orthorhombic AlZnAgTi [Pmmm, no. 47] / r2SCAN / E_form: -0.2 eV/atom
tetragonal Al₄Ge [I4/m, no. 87] / HSE06 / E_form: 0.1 eV/atom
Y2ScSi6 [P6/mmm] / r2SCAN / E_form: -0.5 eV/atom
Pb2CdSn3Te6 [C2/m] / PET-MAD-S 1.6 (machine-learned potential) / E_form: -0.4 eV/atom
HgCd3ZnTe5 [R3m] / PET-OMat-S (machine-learned potential) / E_form: -0.4 eV/atom
BiSbSTeSe [Cm] / BEEF-vdW / E_form: -0.3 eV/atom
orthorhombic RhYC₂ [Amm2, no. 38] / RPA@r²SCAN / E_form: -0.4 eV/atom
trigonal Ga₂B₄As₃Bi₃ [P3m1, no. 156] / PBEsol / E_form: 0.4 eV/atom
monoclinic InSbSe₃ [P2₁/m, no. 11] / r²SCAN+D3(BJ) / E_form: -0.5 eV/atom
monoclinic Cd₂Si₂AsN₃ [C2, no. 5] / PET-OMat-S (machine-learned potential) (remark: doubtful: it relaxed to a cell whose proportions differ from the given one's by over 8%) / E_form: -0.4 eV/atom
CaWSe4 [I41/a] / optB88-vdW / E_form: -0.8 eV/atom
monoclinic Sn₂RbCsO₃ [C2, no. 5] / MACE-MPA-0 (machine-learned potential) / E_form: -1.5 eV/atom
tetragonal AuMgBa [P4/nmm, no. 129] / WC (remark: doubtful: it relaxed to a cell whose proportions differ from the given one's by over 8%) / E_form: -0.5 eV/atom
trigonal Zn₂CdSrSi₂ [P3̄m1, no. 164] / r2SCAN / E_form: -0.1 eV/atom
orthorhombic Ga₄Zr₃LuLa₂ [C222, no. 21] / PBEsol / E_form: -0.4 eV/atom
trigonal Al₁₀TaW [P312, no. 149] / PBEsol / E_form: -0.2 eV/atom
hexagonal CuCaGe [P6̄m2, no. 187] / LDA / E_form: -0.5 eV/atom
rhombohedral Pb₅SeTe₄ [R3̄m, no. 166] / optB86b-vdW (remark: doubtful: it includes the strain energy of another functional's geometry) / E_form: -0.4 eV/atom
cubic Cu₃ZrS₄ [P4̄3m, no. 215] / r²SCAN+SOC / E_form: -0.7 eV/atom
cubic Al₂In₆O [Fm3̄m, no. 225] / TM / E_form: 0.0 eV/atom
NiAlGe [P4/nmm] / LDA (remark: doubtful: it includes the strain energy of another functional's geometry) / E_form: -0.4 eV/atom
rhombohedral InNa₂CsCl₆ [R3, no. 146] / PET-OMat-S (machine-learned potential) / E_form: -1.7 eV/atom
Tl3Ga3SeS2Te3 [P1] / HSE06+D3(BJ) / E_form: -0.4 eV/atom
monoclinic PbGe₃Se₂Te₂ [Cm, no. 8] / r2SCAN / E_form: -0.2 eV/atom